With r²SCAN, we obtain for a (110)-oriented CrPd4 surface [I4/m, no. 87] (12.9 Å thick layer) (remark: not the ground state) a mean density of states in a window of roughly ±0.2 eV centred on EF of 1.058 states/eV per atom, a spin polarization P close to the Fermi level of 68.84 % and a largest on-site spin moment of 3.451 μ_B.
Calculations on a (110)-oriented MgLaNiAl surface [Cmc21, no. 36] (11.9 Å thick layer) with r²SCAN yield a mean density of states in a window of roughly ±0.2 eV centred on EF of 0.572 states/eV per atom.